Calculated properties

At the DFT (PBE) level, Li₂AgAl₃O₆ [C2/m] (-0.8% equibiaxial strain in (001)) shows a maximum first-shell Al–neighbour separation r_max of 2.022 Å and a strain perpendicular to the (001) plane of 0.723 %.